First-principles data

We ran hybrid DFT (HSE06) on Ga on Si's site next to Pt on Si's site in diamond cubic Si [Fd-3m] (charge 0, spin 1/2, about Cs symmetry, nucleus: Si with 4 Si at 2.35 to 2.36 Å, 5.88 Å from the atom with the most spin, mean of 2 alike) (remark: the isotropic part lacks core polarization) and found that its A_iso(²⁹Si) is -20.7 MHz and its anisotropic part b of the silicon-29 hyperfine interaction (where A∥ = a + 2b) is -3.91 MHz.

We ran DD-PBE0 on HSE06 geometries on the point defect Ag_Si in 4H-SiC [P6₃mc] (4H polytype, charge +1, spin 1, on the hexagonal site of Si, about C1 symmetry, nucleus: Si with 4 C at 1.85 to 1.88 Å, 1.85 Å from the atom with the most spin) (remark: the isotropic part lacks core polarization) and found that its A_iso(²⁹Si) is 9.29 MHz and its anisotropic part b of the silicon-29 hyperfine interaction (where A∥ = a + 2b) is 0.15 MHz.